First-principles data

Formula, System, Method, Remark, Result
α-quartz SiO2(0001) with 9.7 geminal silanols per nm², "etch step (*O)2SiF2 + CH3F(g) → (*O)SiF3 + *OCH3 (CH3F breaking the Si-O back bond), 1.44 nm² cell", RPBE//r²SCAN+rVV10, r2SCAN+rVV10 missed its lab check on barriers, "reaction barrier measured from the adsorbed initial state 3.85 eV; transition-state energy relative to the separated reactants 3.76 eV; Ea,rev (from an intermediate) 1.10 eV"
(111) intrinsic SF in a zincblende Ga0.5In0.5As mixed crystal with randomly distributed alloy atoms, unsegregated, HSE06 on r²SCAN geometries, the same calculation in r2SCAN missed its lab check, SFE 31.6 mJ/m²
amorphous In-Ga-Zn-O (In:Ga:Zn = 1:1:4), "O atom (bonded to 1 In and 2 Zn; 2.93 Å from the defect) at an O vacancy holding two H (charge 0; as two H on metals; the missing O was bonded to 1 Ga and 2 Zn; nearest metals Zn at 1.8 Å, Zn at 1.9 Å, Ga at 2.4 Å, Zn at 3.3 Å and Ga at 3.3 Å)", r²SCAN, such values missed their lab check; a learned potential made the glass, ¹⁷O QCC (C_Q) 4.36 MHz; quadrupolar asymmetry parameter ηQ 0.82
single Co adatom on uncoated AlN(10-10), -, transition-state theory on rev-vdW-DF2 with r²SCAN+rVV10's prefactor, the same calculation in r2SCAN+rVV10 missed its lab check on barriers; assumes that the spin changes freely along the path; functionals disagree on its spin, "surface-diffusion hop rate per path, second-lowest-barrier direction, 25 °C 2.5e-12 s⁻¹; surface-diffusion hop rate per path, second-lowest-barrier direction, 100 °C 2e-07 s⁻¹; surface-diffusion hop rate per path, second-lowest-barrier direction, 250 °C 0.072 s⁻¹; surface-diffusion hop rate per path, second-lowest-barrier direction, 400 °C 89 s⁻¹"
polar o-phase (Pca21) Hf0.5Zr0.5O2 (011) film with 3 layers of metal ions and vacuum on both sides, "[001] polar axis, Hf and Zr on alternating atomic planes, pristine surfaces identified by the unrelaxed slab's polarization", LDA on r²SCAN+rVV10 geometries, not checked against measurements, energy of the uncleaved crystal above the bulk monoclinic phase (space group P21/c) 43.3 meV per cation
B2 AlRu, -, RPBE, -, change in equilibrium volume relative to rev-vdW-DF2 2.9 %
clean Si(001)-2x1 surface whose first and second atomic layers are Ge, "reaction SiH4(g) → SiH3* + H* (dissociative adsorption) at the two atoms of one dimer (bare Ge and bare Ge), 2.36 nm² surface cell", r²SCAN+rVV10, -, "zero-point energy correction to the activation energy from the adsorbed state -0.04 eV; ZPE(TS) − ZPE(separated reactants) -0.01 eV; zero-point vibrational contribution to ΔE_ads in the pre-reaction state 0.03 eV; ZPE contribution to the overall reaction energy, from the separated reactants to the product 0.04 eV"
Br in place of one Ni atom 4.2 Å below the Al/Ni-terminated NiAl(110) surface, -, BEEF-vdW on rescaled rev-vdW-DF2 geometries, the same calculation in rev-vdW-DF2 missed its lab check on pure metals, substitution energy with Br referenced to HBr(g) − ½ H2(g) and Ni to ferromagnetic bulk Ni 5.11 eV
gas-phase reaction HfFCl3 → HfFCl2 + Cl, -, ωB97M-V//PBE0-D3(BJ), not checked against measurements, BDE_298 506.3 kJ mol⁻¹; reaction free energy at 298 K and 1 bar 464 kJ mol⁻¹; reaction free energy at 500 K and 1 bar 435 kJ mol⁻¹; reaction free energy at 700 K and 1 bar 407 kJ mol⁻¹
"initially bare α-Al2O3(0001), after adsorbing 10.2 HCl per nm²", 1.37 nm² cell, r²SCAN+rVV10, "a rebuilt layer, which a real surface needn't reach", "pre-modification mean Bader charge, lifted surface Al bonded to 4 added Cl 2.55 e; average Bader atomic charge after the modification, for lifted surface Al bonded to 4 of the added Cl 2.47 e"
N_O-H complex near the a-HfO2/a-InGa3Zn2O8 interface, 6.4 Å into the a-InGa3Zn2O8 from interface 1, HSE, one site in one model; the passivant doesn't stay bonded at the defect, "spin-only total magnetic moment of the supercell, charge state 0 0.00 μB"
single Rh adatom on uncoated GaAs(110), -, transition-state theory on HSE06//r²SCAN+rVV10 with r²SCAN+rVV10's prefactor, "the same calculation in r2SCAN+rVV10 missed its lab check on barriers; it lies within the top layers, so is no ordinary adatom", "surface-diffusion hop rate per path, second-lowest-barrier direction, 25 °C 1.8e-14 s⁻¹; surface-diffusion hop rate per path, second-lowest-barrier direction, 100 °C 3.1e-09 s⁻¹; surface-diffusion hop rate per path, second-lowest-barrier direction, 250 °C 0.0028 s⁻¹; surface-diffusion hop rate per path, second-lowest-barrier direction, 400 °C 5.6 s⁻¹"